Simulation summary

r²SCAN molecular dynamics run on bare Cu(100), one impact of a neutral 50 eV Ar atom, incident along the normal, on a line that passes 0.95 Å from Cu at the top and 1.75 Å from Cu at the top, slab at 0 K (remark: one trajectory, not a mean) finished: final kinetic energy Ek of the atoms left behind after a 652 fs simulation = 6.58 eV, net potential energy gained by the end of the 652 fs simulation = 8.65 eV, final energy loss to the surrounding solid through damping after 652 fs = 33.50 eV
r²SCAN+rVV10 run on freestanding (001)-oriented monoclinic HfO₂ (P21/c) thin film with a thickness of 6 cation layers, 2×1 cell, bare, doped with 1 N for O and 1 F for O per 53 Å² cell, dopants in the outermost cation layer (remark: not checked against measurements) finished: solution energy of nitrogen for host + HF + NH₃ → N-doped host + H₂O = 1.064 eV per N, vacuum-level step change ΔΔE_vac (doped minus undoped, dopant side minus opposite side) = -0.52 eV